DFT results

With PET-OMAD-S (machine-learned potential), we obtain for TiTaSi in P4/nmm a volume of 16 Å³/atom. Calculations on Al₂La₂S in #12 with HISS yield a volume of 26 Å³/atom.